Calculated properties

Within RPBE, substitutional Pd on the Al site (Pd_Al) in L12 scandium trialuminide (remark: not checked against measurements) is found to have a relaxation volume ΔV_rel of -1.1 Å^3, a minimum dE_f/dε over defect orientations for biaxial tensile strain in the (001) plane of -12 meV/%, an upper bound over defect orientations of the formation energy change per unit tensile biaxial strain in the (001) plane of 19 meV/%, a strain derivative of the defect formation energy for uniaxial stress along [100] (tensile strain positive), minimum over defect orientations of -5 meV/% and a maximum ∂E_form/∂ε over orientations, uniaxial tension along [100] with lateral relaxation of 21 meV/%.
Within rev-vdW-DF2, CHCCHCCH adsorbed on the Al-terminated RuAl(100) surface (remark: this method missed its lab check) is found to have a formation energy referenced to gas-phase CH4 and H2 of 6.62 eV.
gaseous PtO3 (name: platinum trioxide) was studied in ωB97M-V//ωB97X-D3(BJ) (remark: spin-contaminated), where its proportion of O 2p character in the vertically ionised molecular orbital equals 80 %, its proportion of Pt 5d character in the vertically ionised molecular orbital equals 19 % and its rms radius of the hole orbital for vertical ionization equals 1.2 Å.
Within DFT-HSE06, a pair made of Si at a substitutional site and N at a substitutional site (Si_C–N_C) in diamond (carbon) (lowest-energy configuration for each charge state) is found to have a relaxation volume of the defect with charge -1, electron chemical potential at the VBM of 10.3 Å^3, a V_rel (q = -1, E_F = CBM) of 9.5 Å^3, a lower bound over defect orientations of the formation energy change per unit tensile biaxial strain in the (001) plane, charge -1, Fermi level at VBM of -662 meV/%, a largest (most positive) strain derivative of the formation energy among defect orientations, (001) biaxial tension, charge state -1, Fermi level at the valence band maximum of -279 meV/%, a rate of change of the formation energy with uniaxial-stress tensile strain along [110], q = -1, Fermi energy at the valence band edge, lowest value over orientations of -455 meV/% and an upper limit over orientations of the formation energy vs. tensile strain slope, uniaxial stress along [110], charge -1, Fermi energy at the valence band edge of -83 meV/%.
Within LAK ΔSCF on r2SCAN geometries, an O atom (neighbours Zn at 1.90 Å (which has 4 O), In at 2.08 Å (4 O), Zn at 2.16 Å (4 O), In at 2.23 Å (5 O); 3.98 Å from the defect) at an O vacancy (charge +2; the missing O was bonded to 3 In and 1 Zn; nearest metals In at 2.4 Å, In at 2.6 Å, Zn at 2.8 Å, In at 3.2 Å and Zn at 3.3 Å) in amorphous InGaZnO4 with a low mass density of 5.24 g cm⁻³ (remark: not checked against measurements; a learned potential made the glass; includes a lasting rearrangement of the glass; without the cell's charged background, about 0.2 eV higher per unit of positive charge) is found to have a ΔBE(O 1s) relative to the O mean in the defect-free film of -0.15 eV.
Ta on Si's site in zinc-blende GeSi (F-43m) (ordered model, charge +1, Ta relaxed off the site, like an interstitial beside a vacancy, no free-carrier scattering) was studied in HSE06 (partly with r2SCAN force constants) + T-matrix and Boltzmann transport (remark: the same calculation in r2SCAN missed its lab check on dopants that give free carriers; from a small supercell, whose images affect the defect strongly; the real, disordered material conducts heat much less well), where its critical defect concentration for a 10% drop in κ_L at 300 K equals 1e+18 cm^-3 and its critical defect concentration for a 50% drop in κ_L at 300 K equals 1.5e+19 cm^-3.
An N atom (bonded to 2 N, and to Si of the surface) of intact adsorbed benzotriazole on clean C54-TiSi2(001) (coverage 0.64 × 10¹⁴ cm⁻²) was studied in r2SCAN on r2SCAN+rVV10 geometries (remark: the thin slab distorts; the surface is metastable, as it has a lower form), where its Q_Bader of N (ground state) equals -0.65 e, its N Bader charge (core-hole state, incl. hole charge) equals -0.67 e and its increase in the adsorbate's Bader electron population with the core hole (an overestimate of the charge transfer) equals 0.65.
the reaction CH3CHCH2* → CH3CHCH* + H* on Mo(110) was studied in rev-vdW-DF2, where its stretched C-H bond length in the TS geometry (bond breaking) equals 1.61 Å, its imaginary frequency of the transition state (magnitude, rigid slab) equals 940 cm-1, its net Bader charge of the adsorbate at the transition state equals -0.99 e and its zero-point energy correction to the forward activation energy equals -0.15 eV.
Within PBE0-D3(BJ)//ωB97X-D3(BJ), the gas-phase electron-impact dissociative ionization Sc(OH)3 + e⁻ → OH⁺ + Sc(OH)2 + 2e⁻ (remark: not checked against measurements) is found to have an E_th (thermochemical, 0 K) of 18.21 eV.
Within transition-state theory on r2SCAN+rVV10, the reaction N-H* + Hf(NMe2)4 → N-Hf(NMe2)3* + HNMe2 (Hf(NMe2)4 = tetrakis(dimethylamido)hafnium) at a full inhibitor layer of trichloro(propyl)silane (bound by Si(nPr)Cl3 + H* → SiC3H7Cl2* + HCl; 2.6 per nm²) on a-Si3N4 with an areal density of 4.3 per nm² for NH2 and 4.3 per nm² for NH (supercell area 1.16 nm², p_gas = 10 Pa) (remark: not checked against measurements; an unconfirmed saddle; its edge-sharing tetrahedra may be unusually reactive; one patch of a glass that a learned potential made; the separated products may be too high; the slab has a lower form; with estimated vibrations) is found to have a log₁₀ of the net reaction rate per surface site (s⁻¹) at 150 °C, side reactions ignored of -27.2, a log₁₀ of the net reaction rate per surface site (s⁻¹) at 250 °C, side reactions ignored of -23.3 and a log₁₀ of the net reaction rate per surface site (s⁻¹) at 350 °C, side reactions ignored of -20.6.
Within RPBE, Cu at the Rh Σ3 (111)[1-10] symmetric tilt GB (fcc) (solute coverage of one atom per 0.75 nm²) (remark: only its sign in r2SCAN was checked against measurements) is found to have a Rice-Wang change in cleavage work per impurity atom (negative when embrittling), impurity at its minimum-energy site on either cleaved surface of -0.27 eV.
Within ωB97M-V//ωB97X-D3(BJ), an intermediate of the gas-phase ligand exchange Pt(CH3)3Cp + AlH3 → PtH(CH3)2Cp + AlH2(CH3) (singlet, both breaking and forming bonds present) (remark: not checked against measurements) is found to have a ΔH(298 K) relative to separated reactants of -18.9 kJ mol⁻¹.